Computed values

Compound & Symmetry & Theory & Remark & Result \\
\hline
orthorhombic ZnSrOTe & #62 & DFT (r2SCAN) & - & gap slope with pressure 88.4 meV/GPa; calculated gap slope with log volume -4.42 eV; calculated least direct gap slope with log volume -4.42 eV; hydrostatic bulk modulus 50.0 GPa \\
orthorhombic NiCuSbS₄ & #74 & DFT (r2SCAN) & - & gap slope with pressure 4.5 meV/GPa; calculated gap slope with log volume -0.38 eV; calculated least direct gap slope with log volume -0.38 eV; log moment slope with log volume 0.25; hydrostatic bulk modulus 85.5 GPa \\
orthorhombic HgNaCl₃ & #62 & r2SCAN+rVV10 & - & gap slope with pressure -140 meV/GPa; calculated gap slope with log volume 2.45 eV; calculated least direct gap slope with log volume 1.51 eV; hydrostatic bulk modulus 17.5 GPa \\
monoclinic TaGaSr₂O₆ & #12 & DFT (r2SCAN) & - & gap slope with pressure 16.6 meV/GPa; calculated gap slope with log volume -3.00 eV; calculated least direct gap slope with log volume -3.01 eV; hydrostatic bulk modulus 180 GPa \\
hexagonal CuDy₃GeS₇ & #173 & DFT (r2SCAN) & 4f levels left out & gap slope with pressure 24.0 meV/GPa; calculated gap slope with log volume -1.56 eV; calculated least direct gap slope with log volume -1.60 eV; hydrostatic bulk modulus 64.8 GPa \\
cubic NbSr₆O₈ & #225 & DFT (r2SCAN) & - & gap slope with pressure -15.2 meV/GPa; calculated gap slope with log volume 1.43 eV; calculated least direct gap slope with log volume 0.81 eV; log moment slope with log volume 0.18; hydrostatic bulk modulus 93.7 GPa \\
rhombohedral CoMg₂F₆ & #146 & r2SCAN+U & - & gap slope with pressure -3.7 meV/GPa; calculated gap slope with log volume 0.25 eV; calculated least direct gap slope with log volume 0.39 eV; log moment slope with log volume -0.01; hydrostatic bulk modulus 66.9 GPa \\
monoclinic CaSnAs₂O₈ & #12 & DFT (r2SCAN) & - & gap slope with pressure 51.9 meV/GPa; calculated gap slope with log volume -2.81 eV; calculated least direct gap slope with log volume -3.03 eV; hydrostatic bulk modulus 54.2 GPa \\
trigonal EuLi₂SiO₄ & #152 & DFT (r2SCAN) & - & gap slope with pressure -10.5 meV/GPa; calculated gap slope with log volume 1.03 eV; calculated least direct gap slope with log volume 1.03 eV; log moment slope with log volume 0.01; hydrostatic bulk modulus 97.4 GPa \\
hexagonal MnBaS₃ & #194 & DFT (r2SCAN) & - & gap slope with pressure -33.7 meV/GPa; calculated gap slope with log volume 1.64 eV; calculated least direct gap slope with log volume 1.64 eV; log moment slope with log volume 0.37; hydrostatic bulk modulus 48.5 GPa \\
cubic TaRhBa₂O₆ & #225 & DFT (r2SCAN) & - & gap slope with pressure 23.1 meV/GPa; calculated gap slope with log volume -4.13 eV; calculated least direct gap slope with log volume -4.15 eV; hydrostatic bulk modulus 178 GPa \\
tetragonal MnZrAs₂O₈ & #119 & r2SCAN+U & - & gap slope with pressure -19.9 meV/GPa; calculated gap slope with log volume 3.10 eV; calculated least direct gap slope with log volume 3.11 eV; log moment slope with log volume 0.05; hydrostatic bulk modulus 155 GPa \\